Computed values

Within r2SCAN meta-GGA, Zr8C3ON3 in R-3m, #166 is found to have a ħω_p of 4.17 eV, a root-mean-square Fermi velocity of 4.14 ×10⁵ m/s, a ρλ of 13.0 ×10⁻¹⁶ Ω m², a minimum plasma energy ħω_p of 3.66 eV, a largest principal plasma frequency of 4.41 eV and a ρ × λ (best axis) of 11.7 ×10⁻¹⁶ Ω m².
ZnPdBaGe2 in I-4m2, #119 was studied in r2SCAN meta-GGA, where its ħω_p equals 4.86 eV, its root-mean-square Fermi velocity equals 7.40 ×10⁵ m/s, its ρλ equals 15.9 ×10⁻¹⁶ Ω m², its minimum plasma energy ħω_p equals 4.63 eV, its largest principal plasma frequency equals 5.31 eV and its ρ × λ (best axis) equals 15.3 ×10⁻¹⁶ Ω m².
Within r2SCAN meta-GGA, Zr4N3S in P63/mmc, #194 is found to have a ħω_p of 4.40 eV, a root-mean-square Fermi velocity of 5.68 ×10⁵ m/s, a ρλ of 15.3 ×10⁻¹⁶ Ω m², a minimum plasma energy ħω_p of 3.10 eV, a largest principal plasma frequency of 4.92 eV and a ρ × λ (best axis) of 12.4 ×10⁻¹⁶ Ω m².
Within r2SCAN meta-GGA, Ga2Y6S3 in C2/m, #12 is found to have a ħω_p of 2.13 eV, a root-mean-square Fermi velocity of 2.80 ×10⁵ m/s, a ρλ of 32.9 ×10⁻¹⁶ Ω m², a minimum plasma energy ħω_p of 2.01 eV, a largest principal plasma frequency of 2.34 eV and a ρ × λ (best axis) of 28.2 ×10⁻¹⁶ Ω m².